DFT results

Al1 Ga2 Se4 Te2 Tl3 (space group Cm) by PBEsol0 => theoretical E_gap 0.78 eV
(110) Ag1 At1 surface (space group F-43m), 11.7 Å thin film by HISS (remark: doubtful: the cells may differ in a second way, such as a distortion that only some of them made, so their differences needn't come from the stated change) => theoretical E_gap 2.02 eV
(100) Co4 Ir1 Rh2 surface (space group C2/m), 4.2 Å thin film by HSE12s => theoretical E_gap 0.00 eV
(001) Rh2 Sn1 surface (space group Pnma), 8.0 Å thin film by HSE => theoretical E_gap 0.00 eV
Cs2ZrCl4Br2 (space group C2/m), (001) surface, 12.2 Å film by GGA-PBEsol => theoretical E_gap 3.26 eV
Y4Ni8AlGaGe6 (space group I-42m) by GGA-PBEsol => theoretical E_gap 0.00 eV
Bi1 Br2 Cs1 I4 Sn1 (space group Cc) by HSE => theoretical E_gap 3.04 eV
Mn1 Ni2 Rh1 Se8 (space group C2/m) by rVV10 (remark: not the ground state) => theoretical E_gap 0.00 eV
(11-20) Ga5 Sr1 surface (space group P6/mmm), 4.6 Å thin film by optB88-vdW => theoretical E_gap 0.00 eV
(110) Fe4 Ti3 V1 surface (space group P4/mmm), 4.1 Å thin film by GGA-PBEsol => theoretical E_gap 0.00 eV
Ag2 Br4 Hg1 (space group Fmm2) by r²SCAN => theoretical E_gap 1.41 eV
(100) Sc1 Zn5 Zr2 surface (space group I4/mmm), 11.1 Å thin film by BEEF-vdW => theoretical E_gap 0.00 eV